crystal	space group	case	functional	remark	result
orthorhombic V₃C	#63	-	DFT (PBEsol)	-	ΔEf -0.40 eV atom⁻¹
orthorhombic Li₂MgBr₄	#65	+0.75% shear strain between [100] and [001]	LAK	-	calculated band gap Eg 5.59 eV
La5YCl6	Cm	-	rVV10	-	ΔEf -1.60 eV atom⁻¹
orthorhombic La₂RhPd	#38	-	PET-OMat-S (machine-learned potential)	without LO-TO splitting	highest optical phonon frequency at Γ 123 cm⁻¹
orthorhombic NbGa	#63	-1.5% biaxial strain in the (010) plane	TM	-	calculated band gap Eg 0.00 eV
cubic Cs₂PbZnF₆	#225	-	optB88-vdW	-	atomic volume 18.7 A^3/atom
Ba2MgAs2	Cmc21	-	PET-MAD-S 1.6 (machine-learned potential)	-	atomic volume 32.7 A^3/atom
tetragonal Ta₃Nb₄	#139	-1.5% biaxial strain in the (110) plane	r2SCAN meta-GGA	-	unit cell dimension a 3.312 Å; lattice parameter c 22.75 Å; ρ 12.18 g/cm³; mean nearest-neighbour distance 2.815 Å; minimum first-shell distance around Nb 2.808 Å; first-shell Nb bond distance (max.) 2.889 Å
Li6BiSb	P4/mmm	1 + 1 superlattice	DFT (PBEsol)	-	ΔEf -0.61 eV atom⁻¹
ZnInAlSe2S2	C2	-	DFT (PBEsol)	-	calculated band gap Eg 1.64 eV
tetragonal Pt₃CuAl₂	#123	-	DFT (PBEsol)	-	density of states within about 0.2 eV of the Fermi energy 0.293 states/eV per atom; Drude ħω_p (rms average over x, y and z) 6.613 eV; Drude ħω_p (ab-plane component) 7.512 eV; free-carrier plasma energy in the c direction 4.284 eV; direction-averaged ρλ 10.49 10⁻¹⁶ Ω m²; basal-plane ρλ 8.061 10⁻¹⁶ Ω m²
Sr3Mg3N2Sb2	Fmmm	-	DFT (PBEsol)	-	atomic volume 21.8 A^3/atom